Calculated properties

cubic ScAl (Pm-3m, No. 221), isolated 1.91 nm thick (110) slab, decomposed using atomic-sphere projections, conduction along [001] at 300 K, film of 8 atomic planes by r2SCAN -> fraction of the ballistic conductance carried by layer 1 from the top (Al/Sc) 15.0 %, fraction of the ballistic conductance carried by layer 2 from the top (Al/Sc) 14.8 %, fraction of the ballistic conductance carried by layer 3 from the top (Al/Sc) 11.2 %, fraction of the ballistic conductance carried by layer 4 from the top (Al/Sc) 8.9 %
cubic iridium (Fm-3m, No. 225), isolated 3.95 nm thick (110) slab, decomposed using atomic-sphere projections, conduction along [1-10] at 300 K, film of 29 atomic planes by r2SCAN (remark: a lower magnetic state may have been missed) -> relative contribution of atomic layer 7 from the top to the ballistic conductance 3.4 %, relative contribution of atomic layer 8 from the top to the ballistic conductance 3.3 %, relative contribution of atomic layer 9 from the top to the ballistic conductance 3.3 %, relative contribution of atomic layer 10 from the top to the ballistic conductance 3.5 %, relative contribution of atomic layer 11 from the top to the ballistic conductance 3.3 %, relative contribution of atomic layer 12 from the top to the ballistic conductance 3.4 %
Cu3Al (Pmmn), free-standing 0.45 nm thick (001) film, with the a axis shorter than b, 4 atomic layers, both faces Al/Cu-terminated and cut 0.77 Å above the next Cu layer, 300 K, current along [100], by projection on atomic spheres by r2SCAN -> fraction of the ballistic conductance carried by layer 1 from the top (Al/Cu) 20.7 %, ballistic conductance projected onto layer 2 from the top (Cu), normalised to the total 29.3 %
RuAl (Pm-3m), free-standing 1.12 nm thick (111) film, 13 atomic layers, both faces Al-terminated, with 6.5 F atoms/nm² adsorbed in an ordered layer on the top face, 300 K, current along [10-1], by projection on atomic spheres by r2SCAN -> ballistic conductance projected onto layer 6 from the top (Ru), normalised to the total 14.6 %, ballistic conductance projected onto layer 7 from the top (Al), normalised to the total 0.3 %, ballistic conductance projected onto layer 8 from the top (Ru), normalised to the total 15.8 %, ballistic conductance projected onto layer 9 from the top (Al), normalised to the total 0.5 %, ballistic conductance projected onto layer 10 from the top (Ru), normalised to the total 14.4 %, ballistic conductance projected onto layer 11 from the top (Al), normalised to the total 0.6 %
cubic Al<sub>2</sub>Sc (Fd-3m, No. 227), isolated 0.5 nm thick (100) slab, 5 atomic layers, both faces Al-terminated, 300 K, current along the more conductive in-plane <110> axis, by projection on atomic spheres by r2SCAN -> ballistic conductance projected onto layer 1 from the top (Al), normalised to the total 15.6 %, ballistic conductance projected onto layer 2 from the top (Sc), normalised to the total 31.3 %, ballistic conductance projected onto layer 3 from the top (Al), normalised to the total 6.2 %